Calculated properties

With r²SCAN, we obtain for Zr3TaN2 (R-3m) a ρ of 8.79 g cm⁻³, an energy relative to the most stable decomposition products of 131 meV per atom, an energy of cohesion of 6.98 eV/atom and a density of states at the Fermi level of 0.54 per eV per atom.
Calculations on Sr3Ta2O8 (R-3m, No. 166) with r²SCAN yield a ρ of 6.11 g cm⁻³, an energy relative to the most stable decomposition products of 95 meV per atom and an energy of cohesion of 6.60 eV/atom.
With r²SCAN+rVV10, we obtain for Ba5Sb4 (Cmce, No. 64) a ρ of 5.32 g cm⁻³, an energy relative to the most stable decomposition products of -38 meV per atom and an energy of cohesion of 3.79 eV/atom. As measured, Ba5Sb4 (Gd5Si4 type, Pnma) has a density of 5.37 g/cm³ (X-ray density, X-ray diffraction).
With rev-vdW-DF2, we obtain for Pd2PtAg (R-3m, No. 166) a ρ of 13.79 g cm⁻³, an energy relative to the most stable decomposition products of 26 meV per atom and a density of states at the Fermi level of 1.43 per eV per atom.
Calculations on CuCd2GaS4 (I-42m) with r²SCAN yield a ρ of 4.63 g cm⁻³, an energy relative to the most stable decomposition products of 26 meV per atom and an energy of cohesion of 3.32 eV/atom.
Calculations on SrSiN2 (P21/c, No. 14) with r²SCAN yield a ρ of 4.33 g cm⁻³, an energy relative to the most stable decomposition products of -90 meV per atom and an energy of cohesion of 5.40 eV/atom.
With r²SCAN, we obtain for Ca3AgAl3Ge2 (P-62m) a ρ of 4.00 g cm⁻³, an energy relative to the most stable decomposition products of -25 meV per atom, an energy of cohesion of 3.62 eV/atom and a density of states at the Fermi level of 0.16 per eV per atom.
Calculations on BaPd2Sn (Pmmn, No. 59) with PBEsol yield a ρ of 7.77 g cm⁻³, an energy relative to the most stable decomposition products of -10 meV per atom and a density of states at the Fermi level of 0.63 per eV per atom.
With r²SCAN, we obtain for Sr3HgN (Pm-3m, No. 221) a ρ of 5.52 g cm⁻³, an energy relative to the most stable decomposition products of 30 meV per atom, an energy of cohesion of 2.74 eV/atom and a density of states at the Fermi level of 0.05 per eV per atom.
With r²SCAN+rVV10, we obtain for ordered Mg0.5Hg0.25Zn0.25Se (I-42m, No. 121) a ρ of 5.09 g cm⁻³, an energy relative to the most stable decomposition products of 29 meV per atom and an energy of cohesion of 3.09 eV/atom.
Calculations on ZrTe5 (Cmcm, No. 63) with optB86b-vdW yield a ρ of 6.03 g cm⁻³, an energy relative to the most stable decomposition products of -6 meV per atom and a density of states at the Fermi level of 0.06 per eV per atom. In experiments on ZrTe5 (Cmcm), the density is 6.102 g/cm³ (X-ray lattice constants).
Calculations on Y2SiCl2 (R-3m, No. 166) with r²SCAN+D4 yield a ρ of 3.47 g cm⁻³ and an energy relative to the most stable decomposition products of -14 meV per atom.
Calculations on HfBi (Cmcm, No. 63) with r²SCAN yield a ρ of 13.06 g cm⁻³, an energy relative to the most stable decomposition products of -10 meV per atom, an energy of cohesion of 4.57 eV/atom and a density of states at the Fermi level of 0.49 per eV per atom.
With r²SCAN, we obtain for MgHf3O (Cmcm, No. 63) a ρ of 10.77 g cm⁻³, an energy relative to the most stable decomposition products of 181 meV per atom, an energy of cohesion of 5.75 eV/atom and a density of states at the Fermi level of 0.54 per eV per atom.
Calculations on Sc3NiAl3Ge2 (P-62m) with r²SCAN yield a ρ of 4.60 g cm⁻³, an energy relative to the most stable decomposition products of -37 meV per atom, an energy of cohesion of 4.71 eV/atom and a density of states at the Fermi level of 0.44 per eV per atom.
With r²SCAN+rVV10, we obtain for Sc2(CN2)3 (R-3c, No. 167) a ρ of 2.38 g cm⁻³, an energy relative to the most stable decomposition products of -57 meV per atom and an energy of cohesion of 6.37 eV/atom.
Calculations on Nb4CrSi3 (I4/mcm) with PBEsol yield a ρ of 7.13 g cm⁻³, an energy relative to the most stable decomposition products of 21 meV per atom and a density of states at the Fermi level of 0.66 per eV per atom.
Calculations on Al (Fm-3m) with r²SCAN yield a ρ of 2.83 g cm⁻³, an energy relative to the most stable decomposition products of 0 meV per atom, an energy of cohesion of 3.60 eV/atom and a density of states at the Fermi level of 0.37 per eV per atom. Experimentally, it has a density of 2.7 g/cm³ (cast) and a cohesive energy of 3.39 eV per atom (fcc).
Calculations on Y4BiTe3 (Pm-3m) with r²SCAN+rVV10 yield a ρ of 6.68 g cm⁻³, an energy relative to the most stable decomposition products of 16 meV per atom, an energy of cohesion of 4.89 eV/atom and a density of states at the Fermi level of 0.51 per eV per atom.
With r²SCAN, we obtain for spinel CuCr2Te4 a ρ of 6.41 g cm⁻³, an energy relative to the most stable decomposition products of -31 meV per atom, an energy of cohesion of 3.25 eV/atom and a density of states at the Fermi level of 0.34 per eV per atom. In experiments on it, the density is 6.67 g/cm³ (spinel).
With r²SCAN, we obtain for Sc2ZrCo (Pnma) a ρ of 4.94 g cm⁻³, an energy relative to the most stable decomposition products of 49 meV per atom, an energy of cohesion of 4.74 eV/atom and a density of states at the Fermi level of 1.02 per eV per atom.
Calculations on HfIn (P4/mmm, No. 123) with r²SCAN+rVV10 yield a ρ of 11.56 g cm⁻³, an energy relative to the most stable decomposition products of -19 meV per atom, an energy of cohesion of 4.95 eV/atom and a density of states at the Fermi level of 0.53 per eV per atom.
With r²SCAN, we obtain for RbKP3 (Fmmm) a ρ of 2.36 g cm⁻³, an energy relative to the most stable decomposition products of -1 meV per atom and an energy of cohesion of 2.92 eV/atom.
With r²SCAN+rVV10, we obtain for TlSn2Se3 (P-3m1, No. 164) a ρ of 6.92 g cm⁻³, an energy relative to the most stable decomposition products of 27 meV per atom, an energy of cohesion of 3.35 eV/atom and a density of states at the Fermi level of 0.55 per eV per atom.
Calculations on KCu2H3P2O8F2 (C2/m) with r²SCAN+U+rVV10 yield a ρ of 3.40 g cm⁻³ and an energy relative to the most stable decomposition products of 2 meV per atom.
Calculations on Sr4As2O (I4/mmm, No. 139) with r²SCAN yield a ρ of 4.46 g cm⁻³, an energy relative to the most stable decomposition products of -41 meV per atom and an energy of cohesion of 4.10 eV/atom.
Calculations on La2Zr2O7 (Fd-3m) with r²SCAN yield a ρ of 6.01 g cm⁻³, an energy relative to the most stable decomposition products of -57 meV per atom and an energy of cohesion of 7.36 eV/atom. As measured, it has a density of 6 g/cm³ (pyrochlore, theoretical density from XRD lattice parameter, X-ray diffraction).
Calculations on CuGaSeS (Cc, No. 9) with r²SCAN yield a ρ of 5.04 g cm⁻³, an energy relative to the most stable decomposition products of 5 meV per atom and an energy of cohesion of 3.69 eV/atom.
With optB86b-vdW, we obtain for ZrSnSe4 (Imm2, No. 44) a ρ of 5.58 g cm⁻³ and an energy relative to the most stable decomposition products of 38 meV per atom.
Calculations on SbAs (R3m, No. 160) with r²SCAN+D4 yield a ρ of 6.30 g cm⁻³, an energy relative to the most stable decomposition products of -8 meV per atom and a density of states at the Fermi level of 0.09 per eV per atom. As measured, SbAs (hexagonal, R-3m) has a density of 6 g/cm³ (298 K).
With r²SCAN, we obtain for YNi2B2C (I4/mmm, No. 139) a ρ of 6.19 g cm⁻³, an energy relative to the most stable decomposition products of -29 meV per atom, an energy of cohesion of 6.12 eV/atom and a density of states at the Fermi level of 0.55 per eV per atom.
With r²SCAN+rVV10, we obtain for Al2TeS2 (I41md, No. 109) a ρ of 3.24 g cm⁻³, an energy relative to the most stable decomposition products of -7 meV per atom and an energy of cohesion of 4.24 eV/atom.